Calculated properties

compound & symmetry & system & method & remark & result \\
\hline
Ge3SiSn4 & P3m1, #156 & ε_biaxial = +3%, strain plane (0001) in the ordered-cell basis & DFT (LDA) & - & density of states within about 0.4 eV of the Fermi energy 0.126 states/eV per atom \\
CN4Nb2Ti3 & Cm, #8 & point defect V_Nb^0 (next to 2 C and 4 N), 30-atom supercell & rVV10 & - & density of states within about 0.4 eV of the Fermi energy 0.337 states/eV per atom \\
CNTi2 & R-3m, #166 & point defect V_N^0, 28-atom supercell & DFT-PBEsol & - & density of states within about 0.4 eV of the Fermi energy 0.292 states/eV per atom \\
AlBMo & C2/c, #15 & - & vdW-DF-C09 & - & density of states within about 0.4 eV of the Fermi energy 0.229 states/eV per atom \\
HfS2Se2Ti & Pm, #6 & point defect V_S^0 (next to 2 Hf and 1 Ti), 24-atom supercell & PBE+D3(BJ) & doubtful & density of states within about 0.4 eV of the Fermi energy 0.352 states/eV per atom \\
Co2NiSi6 & P-3m1, #164 & - & PW91 & - & density of states within about 0.4 eV of the Fermi energy 0.232 states/eV per atom \\
Ge2Pb3SiSn2 & Fmm2, #42 & - & PW91 & - & density of states within about 0.4 eV of the Fermi energy 0.146 states/eV per atom \\
PtSeTe & P3m1 & neutral Te-on-Pt antisite, 27-atom cell & DFT-r2SCAN & - & density of states within about 0.4 eV of the Fermi energy 0.318 states/eV per atom \\
CdPd7Si4 & P1, #1 & near pair & DFT-PBEsol & doubtful: the cells may differ in a second way, such as a distortion that only some of them made, so their differences needn't come from the stated change & density of states within about 0.4 eV of the Fermi energy 0.275 states/eV per atom; energy of the pair relative to the two isolated defects -0.799 eV \\
C3GeSi4 & Cmm2, #35 & point defect Sb_Ge, (110) biaxial strain ε_∥ = -3% (ordered-cell indexing), 1 of 4 sublattice sites & DFT-PBE & - & density of states within about 0.4 eV of the Fermi energy 0.100 states/eV per atom \\
Cu2Al3 & P-3m1 & In substituting for Cu, 1 in 12 & DFT-PBEsol & - & density of states within about 0.4 eV of the Fermi energy 0.306 states/eV per atom \\
InBi & P4/nmm & Sn substituting for Bi, 25% Sn & PBE+SOC & - & density of states within about 0.4 eV of the Fermi energy 0.449 states/eV per atom \\
N2TaW & Pmm2, #25 & point defect V_W^0, 32-atom supercell & optB86b-vdW & - & density of states within about 0.4 eV of the Fermi energy 0.234 states/eV per atom \\
Ge6SiSn & P3m1, #156 & point defect Al_Si, site fraction 1/4 & DFT-r2SCAN & doubtful & density of states within about 0.4 eV of the Fermi energy 0.093 states/eV per atom \\
C5NbSi4 & Cm, #8 & point defect P_C (next to 4 Si), site fraction 1/25 & DFT-r2SCAN & - & density of states within about 0.4 eV of the Fermi energy 0.213 states/eV per atom \\
AuCuSnBi & P3m1 & neutral Au vacancy, 36-atom cell & AM05 & - & density of states within about 0.4 eV of the Fermi energy 0.403 states/eV per atom \\
BGaSb2 & R3m, #160 & point defect V_Sb^0 (next to 3 B and 1 Ga), 28-atom supercell & revPBE & - & density of states within about 0.4 eV of the Fermi energy 0.170 states/eV per atom \\
PdPtSi2 & P2_1/m, #11 & point defect Ag_Pt, with 25% silver & AM05 & - & density of states within about 0.4 eV of the Fermi energy 0.287 states/eV per atom \\
Co4SiY & P-6m2, #187 & point defect Bi_Si, with 25% bismuth & DFT-PBE & - & density of states within about 0.4 eV of the Fermi energy 1.190 states/eV per atom; spin polarization near E_F -55.49 %; total spin moment m_s of the cell 16.26 Bohr magnetons; largest on-site spin moment 1.512 Bohr magnetons \\
Ba2NaOsO6 & Fm-3m & Cs substituting for Ba, 1 in 8 & vdW-DF-C09 & doubtful & density of states within about 0.4 eV of the Fermi energy 0.335 states/eV per atom; total spin moment m_s of the cell 0.000 Bohr magnetons \\
Cu2MnNiAs2 & P21/m & - & DFT (LDA) & - & density of states within about 0.4 eV of the Fermi energy 0.531 states/eV per atom; spin polarization near E_F 2.76 %; largest on-site spin moment 3.216 Bohr magnetons \\
L12-ordered Au3Cu & - & point defect V_Cu^0, 32-atom supercell & DFT-r2SCAN & - & density of states within about 0.4 eV of the Fermi energy 0.266 states/eV per atom \\
fcc platinum & - & point defect N_i^0, 27-atom supercell & rSCAN & - & density of states within about 0.4 eV of the Fermi energy 1.195 states/eV per atom \\
CGe3Si8 & Pm, #6 & - & GFN1-xTB (tight binding) & - & density of states within about 0.4 eV of the Fermi energy 0.394 states/eV per atom \\
C2NbSi & P3m1, #156 & point defect As_C (site 2 of 6), site fraction 1/18 & DFT-r2SCAN & - & density of states within about 0.4 eV of the Fermi energy 0.348 states/eV per atom \\
Mo2GaC MAX phase & P63/mmc & Sn substituting for Ga, under +1.2% of biaxial strain in the (0001) plane (on the ordered crystal's own axes), 25% Sn & DFT-r2SCAN & - & density of states within about 0.4 eV of the Fermi energy 0.577 states/eV per atom \\
C2Mo3N2Ti & P-3m1, #164 & point defect P_C, with 12.5% phosphorus & DFT (LDA) & - & density of states within about 0.4 eV of the Fermi energy 0.353 states/eV per atom \\
Au2BrI & Amm2, #38 & point defect Te_Br, site fraction 1/8 & DFT-r2SCAN & - & density of states within about 0.4 eV of the Fermi energy 0.232 states/eV per atom \\
C3Nb2Ta & P-3m1, #164 & - & DFT-r2SCAN & - & density of states within about 0.4 eV of the Fermi energy 0.322 states/eV per atom \\
GaAlNAs & P3m1 & neutral Li interstitial, 32-atom cell & PBE+D2 & - & density of states within about 0.4 eV of the Fermi energy 0.116 states/eV per atom \\
AlAuTe2 & R3m, #160 & - & DFT-PBEsol & - & density of states within about 0.4 eV of the Fermi energy 0.221 states/eV per atom \\
B4Ta3 & Immm, #71 & point defect F_B (9-fold site), site fraction 1/20 & DFT-PBEsol & - & density of states within about 0.4 eV of the Fermi energy 0.266 states/eV per atom \\